diamond cubic Si [Fd-3m, No. 227], substitutional scandium impurity, net spin 0 μB at charge +1 and 1 μB at charge 0, in a metastable form at charge 0 | r²SCAN (remark: it has rearranged away from the named sites; this method missed its lab check) | (+/0) thermodynamic transition level above the valence band edge 0.23 eV | (+/0) thermodynamic transition level below the conduction band edge 0.55 eV
ferroelectric orthorhombic HfO2, fluorine at the oxygen position, on the O site with 3 Hf neighbours at a mean 2.10 Å, net spin 1 μB at charge 0 and 0 μB at charge -1, in a metastable form at charge 0 | HISS (remark: one charge is never the lowest (negative U); this method missed its lab check) | (0/-) thermodynamic transition level above the valence band edge 6.13 eV | (0/-) thermodynamic transition level below the conduction band edge 0.84 eV
monoclinic ZrO2, zirconium monovacancy, net spin 0 μB at charge -2 and 1 μB at charge -3, in a metastable form at charge -2 | HSE (remark: one charge is never the lowest (negative U)) | (2-/3-) thermodynamic transition level above the valence band edge 1.88 eV | (2-/3-) thermodynamic transition level below the conduction band edge 3.41 eV
beta-Si3N4, vanadium at the silicon position, in its lowest form at each charge | r²SCAN (remark: not checked against measurements) | (0/-) thermodynamic transition level above the valence band edge 2.37 eV | dε(0/-1)/dP, referenced to the VBM 16 meV/GPa | pressure coefficient of E_C − ε(0/-1) -2 meV/GPa